When interstitial F in amorphous Ga-Zn-O with an Ga/Zn atomic ratio of 1/1 is calculated with HSE06 (remark: a learned potential made the glass; not checked against measurements; a lower hop is often missed; one hop doesn't show how mobile it is), the spread (standard deviation) across sites of the lowest one-hop diffusion barrier of F, charge -1 is 0.47 eV.

We ran HSE06 on interstitial O in amorphous Ga-Zn-O with an Ga/Zn atomic ratio of 2/1 (remark: a learned potential made the glass; not checked against measurements; a lower hop is often missed) and found that its standard deviation over sites of the lowest single-hop barrier (charge -2, the spare oxide ion moves on) is 0.39 eV.